lintisite (Na3LiTi2Si4O14·2H2O): calculated and measured properties

Density
- calculated, DFT-r2SCAN: 2.85 g/cm³
- experiment: 2.824 g/cm³ (lintisite, calculated from X-ray cell)
- experiment: 2.77 g/cm³ (lintisite, measured specific gravity)